diamond cubic Si in Fd-3m, Pt on Si's site next to interstitial C, charge -1, spin 1/2, about Cs symmetry, nucleus: Si with 1 C at 1.87 Å, 3 Si at 2.30 to 2.51 Å and 1 Pt at 2.40 Å, 1.87 Å from the atom with the most spin, mean of 2 alike by PBEsol on HSE06 geometries (remark: another electronic state than HSE06's; the isotropic part lacks core polarization) -> ²⁹Si Fermi contact term -14.7 MHz, ²⁹Si anisotropic hyperfine parameter b (with A∥ = a + 2b) -5.93 MHz